First-principles data

PET-OMat-S (machine-learned potential) predicts that PtAl3 (space group P-3m1, trigonal) has an average volume per atom of 16 Å³/atom.